Computed values

LiAgCl2 (P3m1), neutral Cl vacancy defect (next to 3 Ag and 1 Li), 36-atom cell, chemical potentials of the pure elements / PBE / energy of formation: 2.43 eV
RbLiCu2Te2 (P-3m1), neutral Te on the Cu site, 24-atom cell, chemical potentials of the pure elements / PET-OMat-S+D3(BJ) (machine-learned potential) / energy of formation: 1.48 eV